Simulation summary

| crystal | symmetry | method | magnetic moment per atom [μB per atom] |
|---|---|---|---|
| Sc-Hf-Ni compound ScHf3Ni2 | Fmm2 | PBE | 0.0 |
| cesium hafnium telluride Cs2HfTe3 | C2/c | r2SCAN+rVV10 | 0.0 |
| Eu2Pd5AuH | Pmmm | r2SCAN | 1.5 |
| magnesium zirconium hydride MgZr2H6 | R-3m | r2SCAN | 0.0 |
| cesium copper oxide CsCuO | P4/mmm | r2SCAN | 0.0 |
| Au-Cd compound AuCd | P2221 | r2SCAN | 0.0 |
| strontium manganese arsenide SrMn2As2 | P-3m1 | r2SCAN | 0.0 |
| inverse spinel CuGa2O4 | Imma | r2SCAN | 0.0 |